Simulation summary

At the r2SCAN+rVV10 level, As3Ga3N4Sb2 (space group P3m1) (1 GPa) shows a DOS within ~0.4 eV of EF of 0.314 states/eV per atom.

At the PET-OMat-S (machine-learned potential) level, InBa2PO6 (space group P4/mmm) shows a minimum optical phonon frequency ω_min at the Γ point (imaginary modes negative) of -630.3 cm⁻¹.

According to r2SCAN meta-GGA, greenockite (cadmium(II) sulfide) (shear strain of +6.75% between the [0001] and [1-100] directions) has a minimum optical phonon frequency ω_min at the Γ point (imaginary modes negative) of 41.78 cm⁻¹.

At the PET-OMat-S (machine-learned potential) level, MoVC2 (space group R-3m) shows a C44 of 203.0 GPa, a νH of 0.237, a longitudinal sound speed in the polycrystalline material of 8.539 km/s, a speed of sound (shear waves, polycrystal) of 5.013 km/s and a θD^el of 775.5 K.